{"compound": "ordered Mg0.5Hg0.25Zn0.25S", "space_group": "I-42m, #121", "method": "PET-OMat-S (machine-learned potential)", "c44 [GPa]": 29.57, "maximum zone-centre phonon frequency ω_max of the modelled cell [cm⁻¹]": 332.1, "polycrystalline Poisson's ratio ν (Hill average)": 0.333, "longitudinal wave velocity of the polycrystalline aggregate [km s⁻¹]": 4.635, "transverse elastic wave velocity in the polycrystal [km s⁻¹]": 2.321, "elastic Debye temperature θD [K]": 271.8}